Computed values

According to r²SCAN, RuWO5 [Amm2] (+2.25% biaxial strain in the (010) plane) has a lattice constant a of 3.825 Å, a lattice constant b of 3.873 Å, a lattice constant c of 12.64 Å, a density of 6.474 g/cm³, a mean distance to the nearest neighbour of 1.899 Å and a shortest distance from Ru to its first shell of neighbours of 1.912 Å.
At the PBEsol level, alpha-Hf shows a lattice constant a of 3.156 Å, a lattice constant c of 4.993 Å, a density of 13.76 g/cm³, a mean distance to the nearest neighbour of 3.091 Å, a shortest distance from Hf to its first shell of neighbours of 3.091 Å and a longest distance from Hf to its first shell of neighbours of 3.156 Å. As measured, it has a = 3.195, c = 5.051 Å (α, hcp) and a density of 13.31 g/cm³ (α, hexagonal, 293 K).